{"compound": "zinc-blende GaP", "method": "DFT-r2SCAN", "top of the phonon bands (216-site supercell, without LO-TO splitting) [cm-1]": 398}
{"compound": "2H-MoS₂", "space_group": "P6₃/mmc", "system": "2H polytype, at the measured lattice", "method": "DFT-r2SCAN", "top of the phonon bands (120-site supercell, without LO-TO splitting) [cm-1]": 476}